Computed values

Formula & Symmetry & Method & Result \\
\hline
radium manganese thorium sulfide Ra$_{3}$MnThS$_{6}$ & R-3c & r²SCAN+rVV10 & occupation n_3d per Mn atom 5.3; Mn 3d-band center vs. VBM (occupied states) -2.60 eV; occupation n_6d per Th atom 2.4; occupation n_5f per Th atom 0.7; Th 5f-band center vs. VBM (occupied states) -1.82 eV; occupation n_3p per S atom 5.1 \\
Nb-V-In compound Nb$_{2}$VIn & P4/mmm & r2SCAN & occupation n_5p per In atom 2.3; centre of gravity of the occupied In 5p states with respect to the Fermi energy -2.94 eV \\
scandium tin sulfide Sc$_{3}$SnS$_{6}$ & R-3 & r2SCAN & occupation n_3d per Sc atom 1.6; occupation n_5s per Sn atom 1.5; Sn 5s-band center vs. VBM (occupied states) -6.82 eV; occupation n_5p per Sn atom 1.8; occupation n_3p per S atom 4.8; S 3p-band center vs. VBM (occupied states) -3.35 eV \\
V2WTe6 & C2/m & r²SCAN+rVV10 & occupation n_3d per V atom 3.9; centre of gravity of the occupied V 3d states with respect to the Fermi energy -1.85 eV; occupation n_5d per W atom 5.2; centre of gravity of the occupied W 5d states with respect to the Fermi energy -2.77 eV; occupation n_5s per Te atom 1.8; centre of gravity of the occupied Te 5s states with respect to the Fermi energy -11.45 eV \\
Pd-Pb compound Pd$_{5}$Pb$_{3}$ & C2/c & r2SCAN & occupation n_4d per Pd atom 9.4; centre of gravity of the occupied Pd 4d states with respect to the Fermi energy -2.92 eV; occupation n_6s per Pb atom 1.6; centre of gravity of the occupied Pb 6s states with respect to the Fermi energy -8.99 eV; occupation n_6p per Pb atom 2.4; centre of gravity of the occupied Pb 6p states with respect to the Fermi energy -3.43 eV \\
barium copper antimonide BaCu$_{2}$Sb$_{2}$ & I4/mmm & r2SCAN & occupation n_5p per Sb atom 4.1; centre of gravity of the occupied Sb 5p states with respect to the Fermi energy -3.04 eV \\
Zr$_{2}$CoPdCu$_{2}$In$_{2}$ & P-4m2 & r2SCAN & occupation n_4d per Zr atom 3.2; centre of gravity of the occupied Zr 4d states with respect to the Fermi energy -2.39 eV; occupation n_3d per Co atom 7.7; centre of gravity of the occupied Co 3d states with respect to the Fermi energy -2.40 eV; occupation n_4d per Pd atom 9.3; centre of gravity of the occupied Pd 4d states with respect to the Fermi energy -3.56 eV \\
Cs$_{2}$AuBrF$_{8}$ & Immm & r2SCAN & occupation n_5p per Cs atom 6.0; Cs 5p-band center vs. VBM (occupied states) -5.47 eV; occupation n_5d per Au atom 8.6; Au 5d-band center vs. VBM (occupied states) -3.06 eV; occupation n_4p per Br atom 3.3; Br 4p-band center vs. VBM (occupied states) -3.85 eV \\
Ti3Rh2Sn3 & P-62m & r2SCAN & occupation n_5p per Sn atom 2.9; centre of gravity of the occupied Sn 5p states with respect to the Fermi energy -3.56 eV \\
Gd-Bi compound Gd$_{5}$Bi$_{3}$ & P6$_{3}$/mcm & r²SCAN+rVV10 & occupation n_6p per Bi atom 3.6; centre of gravity of the occupied Bi 6p states with respect to the Fermi energy -3.05 eV \\
Y2Pd4GaSn3 & P-4m2 & r2SCAN & occupation n_4p per Ga atom 2.3; centre of gravity of the occupied Ga 4p states with respect to the Fermi energy -3.12 eV; occupation n_5s per Sn atom 1.3; centre of gravity of the occupied Sn 5s states with respect to the Fermi energy -8.00 eV; occupation n_5p per Sn atom 2.8; centre of gravity of the occupied Sn 5p states with respect to the Fermi energy -3.10 eV \\
Nb-Fe-Ga compound NbFeGa & Imma & r2SCAN & occupation n_4d per Nb atom 4.3; centre of gravity of the occupied Nb 4d states with respect to the Fermi energy -1.83 eV; occupation n_3d per Fe atom 6.7; centre of gravity of the occupied Fe 3d states with respect to the Fermi energy -2.47 eV; occupation n_4s per Ga atom 1.0; centre of gravity of the occupied Ga 4s states with respect to the Fermi energy -7.43 eV \\
monoclinic K$_3$LiTe$_6$U$_2$ & C2/m, monoclinic & r²SCAN+rVV10 & occupation n_3p per K atom 6.0; centre of gravity of the occupied K 3p states with respect to the Fermi energy -14.27 eV; occupation n_6d per U atom 2.4; occupation n_5f per U atom 2.9; centre of gravity of the occupied U 5f states with respect to the Fermi energy -0.85 eV; occupation n_5s per Te atom 1.7 \\
Y-Ru-Ga compound YRu$_{2}$Ga$_{3}$ & Cmcm & r2SCAN & occupation n_4d per Y atom 1.9; centre of gravity of the occupied Y 4d states with respect to the Fermi energy -2.19 eV; occupation n_4d per Ru atom 7.5; centre of gravity of the occupied Ru 4d states with respect to the Fermi energy -2.13 eV; occupation n_4s per Ga atom 1.0; centre of gravity of the occupied Ga 4s states with respect to the Fermi energy -6.90 eV \\
C$_{16}$H$_{12}$Cl$_{3}$NO$_{4}$ & P1 & r²SCAN+rVV10 & occupation n_2p per N atom 1.9; N 2p-band center vs. VBM (occupied states) -7.82 eV; occupation n_3p per Cl atom 5.1; Cl 3p-band center vs. VBM (occupied states) -2.52 eV \\
Ba6N2Te3 & R-3c & r²SCAN+rVV10 & occupation n_5p per Te atom 5.3; Te 5p-band center vs. VBM (occupied states) -1.79 eV \\
FeGe$_{4}$P$_{4}$ & P1 & r2SCAN & occupation n_3p per P atom 3.5; P 3p-band center vs. VBM (occupied states) -3.86 eV \\
K2ScNp3O12 & C2/m & r²SCAN+U & occupation n_5f per Np atom 3.5; Np 5f-band center vs. VBM (occupied states) -1.64 eV; occupation n_2p per O atom 4.5; O 2p-band center vs. VBM (occupied states) -2.14 eV \\
Y-Mn-Ga compound YMnGa$_{4}$ & Pmma & r2SCAN & occupation n_4p per Ga atom 2.1; centre of gravity of the occupied Ga 4p states with respect to the Fermi energy -3.54 eV \\
NbVCoPt & Pmmm & r2SCAN & occupation n_5d per Pt atom 8.8; centre of gravity of the occupied Pt 5d states with respect to the Fermi energy -4.42 eV \\
SrMgPdZn2 & Imm2 & r2SCAN & occupation n_4d per Pd atom 9.7; centre of gravity of the occupied Pd 4d states with respect to the Fermi energy -3.10 eV; occupation n_3d per Zn atom 10; centre of gravity of the occupied Zn 3d states with respect to the Fermi energy -7.37 eV \\
ordered LaZn$_{2}$Ga$_{0.5}$Al$_{1.5}$ & P-4m2 & r2SCAN & occupation n_4s per Ga atom 1.3; centre of gravity of the occupied Ga 4s states with respect to the Fermi energy -6.43 eV; occupation n_4p per Ga atom 2.6; centre of gravity of the occupied Ga 4p states with respect to the Fermi energy -2.92 eV; occupation n_3p per Al atom 2.7; centre of gravity of the occupied Al 3p states with respect to the Fermi energy -2.56 eV \\
C$_{11}$H$_{8}$N$_{2}$S & P2$_{1}$ & r²SCAN+rVV10 & occupation n_3p per S atom 3.8; S 3p-band center vs. VBM (occupied states) -3.59 eV \\
cesium potassium calcium chloride CsK$_{2}$Ca$_{2}$Cl$_{7}$ & I4/mmm & r²SCAN+rVV10 & occupation n_5p per Cs atom 6.0; Cs 5p-band center vs. VBM (occupied states) -6.16 eV; occupation n_3p per K atom 6.0; K 3p-band center vs. VBM (occupied states) -11.55 eV; occupation n_3p per Cl atom 5.8; Cl 3p-band center vs. VBM (occupied states) -1.11 eV \\